Simulation summary

Calculations on a free-standing (101) film of 6 cation layers cut from tetragonal (P42/nmc) Hf0.5Zr0.5O2 (indexed on a 3.6 × 3.6 × 5.2 Å cell, Hf and Zr in alternate planes, 1×2 cell, bare) with one-shot HSE06 on r2SCAN+rVV10 orbitals and geometries (remark: not checked against measurements; it may have no barrier to the lower form; only metastable) yield a surface energy σ (mean of both faces) of 1.14 J/m² and a relative energy with the bulk monoclinic (P21/c) phase set to zero of 393.3 meV per cation. With one-shot HSE06 on r2SCAN+rVV10 orbitals and geometries, we obtain for a free-standing ZrO2 slab (parent phase: antipolar orthorhombic Pbca, orientation: (210), cation layers: 8) (H2O adsorbed on both surfaces at 6 per 74 Å² each, indexed to lattice parameters 10.1, 5.3 and 5.1 Å) (remark: the same calculation in r2SCAN+rVV10 missed its lab check) a surface energy σ (mean of both faces, relative to the crystal and free H2O at 0 K) of -0.23 J/m² and a [E(slab + n H2O) − E(bare slab) − n E(H2O)]/n of -1.334 eV. With LDA on r2SCAN+rVV10 geometries, we obtain for a T-phase (P42/nmc) HfO2 (001) film with 6 layers of metal ions and vacuum on both sides (H2O adsorbed on both surfaces at 4 per 25 Å² each, indexed to lattice parameters 3.6, 3.6 and 5.2 Å) (remark: the same calculation in r2SCAN+rVV10 missed its lab check; it may have no barrier to the lower form; only metastable) a surface energy σ (mean of both faces, relative to the crystal and free H2O at 0 K) of -1.78 J/m². Calculations on tungsten(855) (Im-3m) (unreconstructed (211) vicinal) with r2SCAN+rVV10 on rescaled PBEsol geometries (remark: not checked against measurements; run without spin, though a magnetic state lies lower) yield a surface energy σ of 4.21 J/m². As measured, W (Im-3m) has a mean surface energy of 2.8 J/m² (crystal-vapor). Calculations on titanium nitride(223) (Fm-3m) (unreconstructed, vicinal to Ti-terminated (111), lowest-energy step-edge termination (PBEsol, midway chemical potentials), least-coordinated atom N with 3 neighbours, 1.3 excess N atoms per period relative to bulk and terraces) with DFT-PBEsol (remark: not checked against measurements) yield a surface energy σ (chemical potentials midway between the pure elements' limits) of 3.53 J/m². With one-shot HSE06 on r2SCAN+rVV10 orbitals and geometries, we obtain for a free-standing (100) film of 6 cation layers cut from rutile (P42/mnm) SnO2 (2×1 cell, with 1 × (3 O replaced by 2 N) on each face per 30 Å² cell) (remark: not checked against measurements) a surface energy σ (mean of both faces, relative to the crystal and free NH3 and H2O at 0 K) of 3.27 J/m², an energy with respect to rutile-structured (P42/mnm) bulk and isolated gas-phase NH3 and H2O at 0 K of 1032.3 meV per cation, a ΔE_rxn for the bare film reacting with NH3 to release H2O, per 3 O exchanged for 2 N (negative = exothermic) of 3.645 eV and an ionisation energy change ΔIE from the bare film (bulk band-edge reference, two-face average) of -1.42 eV. Calculations on iridium(210) (Fm-3m) (unreconstructed (110) vicinal) with LDA on rescaled PBEsol geometries (remark: not checked against measurements) yield a surface energy σ of 3.70 J/m². With PBEsol on r2SCAN+rVV10 geometries, we obtain for a freestanding rutile-type GeO2 (P42/mnm) nanosheet with (110) faces and a thickness of 4 cation layers (2 by 1 cell, each surface having taken up 2 HCl for every 36 Å²) (remark: not checked against measurements) a surface energy σ (mean of both faces, relative to the crystal and free HCl at 0 K) of -0.03 J/m², a total energy referenced to the bulk P42/mnm rutile phase and isolated HCl molecules (T = 0 K) of -7.6 meV per cation and a [E(slab + n HCl) − E(bare slab) − n E(HCl)]/n of -1.147 eV.